When Laves phase Bi₂Cs (space group Fd-3m) is calculated with r2SCAN, the cohesive energy is 2.10 eV per atom. When nickel sulfate (space group Cmcm) is calculated with HSE06, the spin moment of Ni is 1.74 μB. Experiment gives it an ordered moment of 2.1 μB (CrVO4 type, for Ni, neutron diffraction). We ran PBE on CaC2-type barium peroxide (remark: of the electrons alone, at long wavelengths) and found that its refractive index is 1.88 and its birefringence is 0.0495. When BaO2 (I4/mmm) is measured, the refractive index is 1.775 (at 589 nm, middle principal value). When braunite Mn₇SiO₁₂ is calculated with vdW-DF3-opt2 (remark: in its own antiferromagnetic order), the net magnetic moment is 0.00 μB/atom.